{"compound": "Cs1 F6 Ir1 Ni1", "space_group": "Imma", "method": "DFT-HSE06", "largest unsigned sphere-projected magnetic moment among nickel sites [Bohr magnetons]": 1.75}